Simulation summary

crystal	space group	case	theory	remark	result	measured
Al4GeO8	C2/m	(001) surface, 22.7 Å film	DFT-PBEsol	-	CBM depth below vacuum 4.55 eV	-
rocksalt TiN	-	-	DFT-PBEsol	doubtful: it includes the strain energy of another functional's geometry	E_f -1.90 eV/atom	formation enthalpy -337.9 kJ/mol (B1, 298.15 K)
KAgIn2Se2	P-3m1	-	DFT-PBE	-	E_f -0.51 eV/atom	-
ordered Sb2Se0.5Te2.5	Cm	(010) facet, 8.5 Å thick layer	PBE+D3(BJ)	doubtful: it includes the strain energy of another functional's geometry	surface formation energy 0.66 J/m2	-
PbSnO2	Imma	(110) facet, 5.9 Å thick layer	DFT-PBE	-	CBM depth below vacuum 3.21 eV	-
Cd5HgS3Te3	P3m1	Bi substituting for Te (site 2 of 3), 1 in 9	PET-OMat-S (machine-learned potential)	-	substitution energy 1.77 eV	-
ScSb3Se2Te4	-	neutral Se-on-Sb antisite (site 1 of 3) in a sheet, 20-atom cell, from the pure elements	DFT-PBE	-	defect formation energy 0.90 eV	-
Zr2GeSi3O12	P2	-	DFT-r2SCAN	-	mean high-frequency relative permittivity 2.783; direction-averaged n(0) 1.668	-